Simulation summary

Crystal  Symmetry  Functional  Volume per atom [Å^3/atom]
Hg5Te3S2  I4/mmm  PET-OMAD-S (machine-learned potential)  24.7